Formula & Method & Remark & Dissociation energy (T = 0 K) [eV] \\
\hline
the gas-phase dissociation Mo(SiMe3)F5⁻ (in loosely held pieces) → MoF5⁻ + SiMe3 & ωB97M-V//ωB97X-D3(BJ) & not checked against measurements; spin-contaminated; lacks the spin-orbit correction & 2.10 \\